Simulation summary

MgPbC2O6 (#148) by LDA+U (remark: doubtful) → average electron effective mass 1.19 m₀